Simulation summary

| Formula | Symmetry | System | Functional | Remark | Result |
|---|---|---|---|---|---|
| B2 AlIr | Pm$\bar{3}$m | Al$_{\mathrm{Ir}}^{0}$ defect, 32-atom cell, Al-rich | PET-OMat-S (machine-learned potential) | - | defect formation energy 0.3 eV |
| monoclinic MoWTe$_4$ | Cm | ultrathin sheet, 1 layer | AM05 | - | calculated energy band gap 1.2 eV |
| MgZn2O3 | Cm | neutral Mg vacancy (site 1 of 2), 36-atom cell | PBEsol+D3 | - | net spin magnetization integrated over the cell 2 Bohr magnetons; highest spin moment of any atom 0.323 Bohr magnetons |
| Li2Ga2SO3 | Pc | - | PBEsol | - | atomic volume 13 A^3/atom |
| monoclinic Ni$_3$CoSi$_8$ | C2/m | V$_{\mathrm{Si}}^{0}$ defect (site 1 of 4), 36-atom cell | PBE | - | D(E) averaged from about 0.4 eV below to about 0.4 eV above E$_F$ 0.255 states/eV per atom |
| hexagonal AlTaTiC | P6$_3$mc | (11$\bar{2}$0) facet, 6.1 Å film | PBE | - | nearest-neighbor distance averaged over all atoms 2.232 Å; geometric slab thickness excluding atomic radii 4.624 Å; minimum interatomic distance 2.017 Å |
| trigonal MoSeTe | P$\bar{3}$m1 | ultrathin sheet, 1 layer | PBE+D3(BJ) | - | cleavage energy E$_{cl}$ 0.6 J m⁻² |
| orthorhombic NiPdPtFe | Pmmm | - | r2SCAN | doubtful: it includes the strain energy of another functional's geometry | heat of formation -0.2 eV per atom |